Calculated properties

When a gain peak (mostly the umbrella of CH3 bonded to Si) in the infrared difference spectrum (after less before, reacting groups only, field normal to the surface, 20 cm-1 line width) of the step SiHMe3 → SiMe3* + H* on Ru(0001) (clean) (cell covering 1.0 square nanometres) is calculated with r2SCAN+rVV10 (remark: not checked against measurements; the product may have lower forms), the infrared intensity gained (per cell, as that of one line of the same height) is 1.7 km/mol.
We ran r2SCAN+rVV10 on a lone Ti adatom on W(110) with 0.5 ML of O preadsorbed at threefold hollows in a (2×1) pattern (including reactions with the surface) (remark: this method missed its lab check; it reacts with the surface, and a lower structure may well be missing) and found that its binding energy against the free atom (positive if bound) is 5.08 eV.
When gaseous BHF2 (name: difluoroborane) is calculated with binary-encounter-Bethe (BEB) theory on G0W0 levels//ωB97X-D3(BJ) (remark: not checked against measurements), the total electron-impact ionization cross section at 15 eV is 0.0189 Å², the total electron-impact ionization cross section at 20 eV is 0.478 Å², the total electron-impact ionization cross section at 30 eV is 1.81 Å², the total electron-impact ionization cross section at 50 eV is 3.25 Å², the total electron-impact ionization cross section at 70 eV is 3.85 Å² and the total electron-impact ionization cross section at 100 eV is 4.12 Å².
We ran binary-encounter-Bethe (BEB) theory on G0W0 levels//ωB97X-D3(BJ) on gaseous Zn(SH)2 (name: bis(sulfanyl)zinc) (remark: not checked against measurements) and found that its electron energy at the peak of the ionization cross section is 66 eV.
When zb-AlN:Be,Zr with Be on 25% and Zr on 25% of cation sites (fully relaxed Al₂₄Be₁₂Zr₁₂N₄₈ supercell, one special quasi-random structure) is calculated with LDA (remark: not checked against measurements), the energy relative to the rock salt phase is -12.8 meV per formula unit.
We ran ωB97M-V//ωB97X-D3(BJ) on the gas-phase dissociation SeCl(NEt2)⁻ (in loosely held pieces) → SeCl + NEt2⁻ (remark: not checked against measurements) and found that its dissociation energy at 0 K is 3.37 eV.
When the recoil ejection of Ga(NH2) from the surface of GaN(101̄0) fully terminated with NH₂ on the top Ga atoms and H on the top N atoms, one per atom (Ga(NH₂) with 3 Ga-N bonds to the surface given a translational kick straight out along the normal, its Ga starting 2.47 Å under the highest atom, in a 0.99 nm² cell at 0 K) is calculated with r2SCAN+rVV10 on r2SCAN geometries (remark: not checked against measurements), the frozen-atom removal energy (to take neutral Ga(NH2) far away with every atom frozen) is 7.80 eV.
We ran PW6B95-D3(BJ)//ωB97X-D3(BJ) on the gas-phase protolysis Ti(CH3)(NH2)Cl2 + NH3 → Ti(CH3)(NH2)2Cl + HCl (remark: the same calculation in ωB97M-V missed its lab check on activation energies; the saddle lies below the separated products) and found that its activation enthalpy at 298 K (from separated reactants, singlet path) is 64.4 kJ/mol.
When a free-standing (110) slab, 3.99 nm thick, of cubic Nb (Im3̄m) (17-monolayer film, J ∥ [001], 300 K) is calculated with PBEsol on rescaled r2SCAN geometries (remark: not checked against measurements; a lower magnetic state may have been missed), the ballistic conductance per width is 89.8 G₀/nm, the ballistic conductance per cross-sectional area is 1.76 ×10¹⁵ S/m², the ratio to the bulk's ballistic conductance per area is 0.892 and the ratio to the bulk's conductivity (at the same constant relaxation time) is 0.819.
When the gas-phase dissociative electron attachment e⁻ + YCl3(PMe3) → YCl3⁻ + PMe3 is calculated with PBE0-D3(BJ)//ωB97X-D3(BJ) (remark: not checked against measurements), the thermochemical threshold energy at 0 K is 0.01 eV.
We ran a mean-field microkinetic model on r2SCAN+rVV10//rev-vdW-DF2 (worse than guessing on published processes) on thermal ALD of RuAl on Al-terminated RuAl(100) from Ru(acac)3, then Al(CH3CH(CH2)CH3)3 (doses: 10 Pa for 2 s then 100 Pa for 10 s, with 5 s purges, acac: acetylacetonate) (remark: this model missed its lab check; the model has no sink for the precursor's carbon, so any that stays limits growth; saturation is unsure, as dense layers rebuild the surface; the cycles deposit an excess of the co-reactant's metal, off the film's composition; the amount may depend on the film's assumed reach; the co-reactant alone keeps depositing its own metal) and found that its net Al growth per cycle (400 °C) is 1.4e+06 atoms/nm².
We ran RPBE//rev-vdW-DF2 on OH on Rh(111) at an initial Cp coverage of 1.3 nm⁻² (1.57 nm² of surface per periodic cell) (remark: the same calculation in rev-vdW-DF2 missed its lab check on clean surfaces) and found that its formation energy (against H2O(g) and H2(g)) is 0.45 eV.
When a surface Al atom (bonded to 9 Al, and to W of the adsorbate; level with the adsorbate-free surface's top heavy atom) beside intact adsorbed WF6 on Al(111) (clean surface) (adsorbed at an areal density of 0.91/nm²) is calculated with PBEsol ΔSCF on r2SCAN+rVV10 geometries (remark: its lab check passed, but had no case like this; partly dissociated, with a bond stretched by over 18%; at best metastable, as a reacted form is lower), the core-level Al 2p3/2 binding energy (from the Fermi level, calibrated to one measured line) is 72.37 eV and the core-level Al 2p3/2 binding-energy shift (relative to the substrate's own line) is -0.28 eV.
When interphase-boundary diffusion of Ag along coincidence-matched Cu(111)/O-terminated α-quartz SiO₂(0001) (near-coincidence 4:1 cell, rotated through 0°, SiO₂ layer under 2.8% and 2.8% in-plane strain) is calculated with r2SCAN (remark: this method missed its lab check; an idealized interface), the activation energy including any defect formation (along [-101]) is 1.29 eV, the activation energy including any defect formation (along [1-21]) is 1.29 eV, the activation energy in the easiest direction minus the bulk's is -0.51 eV and the activation energy in the easiest direction minus the bulk's, plus the segregation energy is -0.87 eV.
When an O vacancy with 2 N in place of 2 O beside it near the interface of amorphous Al2O3 on amorphous InGaZn4O7 (0.1 Å into the amorphous Al2O3 from interface 1) is calculated with HSE06 (remark: one site in one model; involves a charge at which two N have bonded as N2 or its anion; the defect moves or rebonds away from this site), the net spin moment (charge state +5) is 1 μB and the largest Hirshfeld spin of one atom, on N (charge state +5) is 0.40 μB.
We ran r2SCAN ΔSCF on HSE06 geometries on an O atom (bonded to 2 Si at 1.62 to 1.65 Å with an angle of 132°; 3.1 Å from the defect's centre; 1.5 Å into the amorphous SiO2 from the interface) at a Si dangling bond (backed by two Si and one Ge, a centre of the Pb family) (charge 0; spin moment 1 μB; 0.9 Å into the Si0.75Ge0.25 from the interface) in a stack of SiO₂/Si₀.₇₅Ge₀.₂₅(001) strained to Si (remark: atoms' shifts narrowly missed their lab check; one small model of the interface; the alloy is an ordered stand-in; the mean of any spin-split line) and found that its core-level O 1s binding-energy shift (relative to the same atom without the defect) is -0.04 eV.
When (Sr, Ge)-codoped w-GaN with Sr on 16.7% and Ge on 16.7% of cation sites (unstressed, one Ga₃₂Sr₈Ge₈N₄₈ SQS, +P to −P along the lowest unconstrained path located, 48 f.u. switched) is calculated with r2SCAN+rVV10, the volume per cation site (at the transition state) is 25.52 Å³, the c/a ratio (at the transition state) is 1.638 and the calculated band gap (at the transition state) is 0.89 eV.
We ran r2SCAN molecular dynamics on the recoil ejection of MoCl from the surface of monolayer of MoS2, then modified (S replaced by Cl: 8.6 per nm²) (kick along the outward normal to the group MoCl as a whole with ligands that it shared with its neighbours, which has 3 Mo-S, 2 Mo-Cl and 2 Cl-Mo bonds to the surface and whose Mo lies 1.97 Å below the highest atom, 1.40 nm² cell at 0 K) (remark: not checked against measurements) and found that its outward kinetic energy left to the MoCl2 once it has escaped (estimated after a recoil of 12.84 eV) is 0.83 eV.
When Bi on N's site in Ta2N (P-31m) (the lowest of the inequivalent sites) is calculated with RPBE on r2SCAN geometries (remark: not checked against measurements), the solution energy (against bulk Bi and N2) is 11.31 eV.
We ran G₀W₀@r2SCAN + r2SCAN relaxation energies on the Pt_{Hf} defect in zircon-type HfSiO₄ (remark: spin-orbit coupling matters here, and is left out; less sure for a partly filled d or f shell; the host's gap may be too narrow; not converged with the cell's size; not checked against measurements) and found that its transition level above valence band (0/-1) is 3.08 eV and its transition level above valence band (-1/-2) is 4.34 eV.
We ran PBE0-D3(BJ)/SMD//B3LYP-D4 on the cleavage of the Si–O bond in Si(OH)F₂-OH by aqueous H₂F₃⁻ (extra explicit waters: 3, etchant: 1 M, mechanism: associative, path: alternative to the lowest found) (remark: this method missed its lab check) and found that its Gibbs energy barrier at 25 °C (largest rise from the reactants or any minimum reached first) is 40.5 kJ/mol.
When the reaction N2H4* → 2 NH2* on Ir(111) precovered with 1.9 (Cp) per nm² (1.61 nm² cell) is calculated with optB88-vdW//rev-vdW-DF2 (remark: the same calculation in rev-vdW-DF2 missed its lab check on clean surfaces' barriers; the layer has a lower arrangement that the search missed), the activation barrier from the adsorbed reactant is 0.40 eV.
We ran rev-vdW-DF2 with HSE06 band edges on the P_{Sb} defect in tetragonal ordered Ga₀.₅Al₀.₅Sb (P4̄m2) (ordered compound, μ_i set to the pure elements) (remark: not checked against measurements) and found that its formation energy with Fermi level in mid gap is -0.57 eV and its most stable charge with Fermi level in mid gap is 0.00 e.
When Si-site Cd at a full 60° dislocation in cubic Si (Fd3̄m) (Burgers vector 1/2⟨110⟩, line along ⟨110⟩, glide plane (111), core structure: glide set, with a 5/7 ring and its core atoms paired along the line, one defect per 15.4 Å of line) is calculated with r2SCAN (remark: this method missed its lab check), the binding energy to the dislocation (positive if they attract, charge 0) is 1.31 eV.
When a slab of Pca2_1 Hf₀.₅Zr₀.₅O₂(111) in contact on both sides with the (111) surface of short-circuited platinum electrodes (6 cation planes thick, ordered alloy, fcc Pt strained to fit the film, abrupt single-domain model, polarization counted from cubic fluorite, with 1/2 O removed for each outermost cation at its top interface, polarized toward the top interface) is calculated with PBEsol on r2SCAN+rVV10 geometries (remark: not checked against measurements; an electrode reconstructed; an electrode reconstructed in the reference capacitor), the shift of the top interface's electron barrier from the stoichiometric interface's is -0.21 eV.
We ran ωB97M-V/SMD//B3LYP-D4 on Si-Ge bond oxidation in an aqueous medium with HO₂⁻ as the oxidant (SiGe represented by a Si(GeH₃)(OH)₂-GeH₃ cluster) (reactants plus 4 explicit H2O, etchant conc. 1 M, multistep oxidative route) (remark: this method missed its lab check; ωB97M-V's barriers for Ge and SiGe are far above those from measured etch rates) and found that its gas-phase electronic part of the Gibbs energy barrier at 25 °C is 34.4 kJ/mol, its continuum solvation part of the Gibbs energy barrier at 25 °C is -0.7 kJ/mol, its zero-point part of the Gibbs energy barrier at 25 °C is -3.5 kJ/mol, its thermal enthalpy part of the Gibbs energy barrier at 25 °C is -2.5 kJ/mol and its entropic (-TΔS) part of the Gibbs energy barrier at 25 °C is 7.4 kJ/mol.
When an O atom (bonded to 2 In and 1 Zn; 3.91 Å from the defect) at interstitial H (charge -1; as a hydroxyl; nearest metals Zn at 2.5 Å, In at 2.5 Å, Zn at 2.6 Å, In at 2.7 Å and Zn at 2.7 Å) in amorphous ternary oxide containing indium and zinc in a mole ratio of 1 to 3 is calculated with LAK on r2SCAN geometries (remark: such values missed their lab check; a learned potential made the glass; it may ionize in a larger cell; metals trap two of the electrons, and in HSE06 such forms are almost never as stable as charge +1), the quadrupole coupling C_Q of ¹⁷O is 4.61 MHz.
When the Co_{Si} defect in β-SiC (electrically neutral, paramagnetic with 1 unpaired e⁻) is calculated with PBEsol (partly with r2SCAN force constants) + T-matrix and Boltzmann transport (remark: the same calculation in r2SCAN missed its lab check; leaves out scattering by the defect's spin or reorientation; rough, as its spin state depends on the k-points; rough, as an atom is too loosely held to be harmonic), the threshold defect concentration (lowering the lattice thermal conductivity at 300 K by 10%) is 5.6e+17 cm⁻³ and the threshold defect concentration (lowering the lattice thermal conductivity at 300 K by 50%) is 1.3e+19 cm⁻³.
When Hᵢ-Al_{C} in cubic diamond (C) (total magnetic moment 0 μB for q = 0 and 1 μB for q = -1) is calculated with DD-r2SCAN (remark: the pair isn't bound at some charges), the mass-weighted displacement ΔQ between the charge states (0/-1) is 2.71 amu^½ Å and the largest displacement of an atom between the charge states (0/-1) is 1.09 Å.
When heavily zirconium-doped GaN (P63mc, 2.78% of the gallium replaced, 1.2×10²¹ dopant atoms/cm³) (neutral dopants arranged periodically, fixed undoped r2SCAN cell, without spin-orbit interaction) is calculated with HSE06 on r2SCAN geometries (remark: not checked against measurements), the dopant scattering potential for electrons (rms matrix element times cell volume, between states 0.61 Å⁻¹ apart and 1.21 eV from the band edge) is 25 eV Å³.
We ran rev-vdW-DF2//r2SCAN+rVV10 on B₂H₆ adsorbed on fluorinated bixbyite In₂O₃(111) with 3.4 bridging F per nm² (coverage 0.56 per nm², reacted: split into B2H5 (on O) and H (on O), 1 B-H bond opened) (remark: not checked against measurements; electrons probably enter the slab's conduction band, so it's sensitive to the cell and method; other products may be lower) and found that its reactive adsorption energy from the gas (negative if exothermic) is -1.70 eV.
We ran RPBE//r2SCAN+rVV10 on the etch step (*Ge)2(*GeH)Ge• + C2F6(g) → (*Ge)2(*GeH)GeF + CF3(CF2)(g) (the dangling bond taking F from C2F6) on Ge(100)-(2×1), with one H on each dimer atom (1.28 nm² cell) (remark: not checked against measurements) and found that its adsorption energy before reaction (negative if bound) is 0.18 eV, its reaction energy (from the separated reactants to the separated products) is 0.43 eV, its reaction energy (from the separated reactants to the adsorbed products, before desorption) is 0.57 eV and its desorption energy of the gaseous product is -0.14 eV.